{"formula": "monoclinic HfO2", "sg": "P21/c", "case": "Ta on Hf's site next to interstitial H, charge 0, C1 symmetry", "xc": "r²SCAN", "length of the defect's H-Ta bond [Å]": 1.736, "total spin magnetic moment [μB]": 0}
{"formula": "HfZrO₄", "sg": "Pc", "case": "Ta_Hf-Hᵢ complex, polar orthorhombic phase, Hf and Zr in alternate (001) planes, charge -2, C1 symmetry", "xc": "HSE06 at r²SCAN's lattice", "length of the defect's H-Ta bond [Å]": 1.794}